According to r²SCAN+rVV10, Hf$_3$GeN in Cmcm has a density of 12.93 g/cm³, an energy above the convex hull of competing phases of -18 meV atom⁻¹, a cohesion energy of 7.05 eV atom⁻¹ and a density of states at the Fermi energy of 0.40 per eV per atom.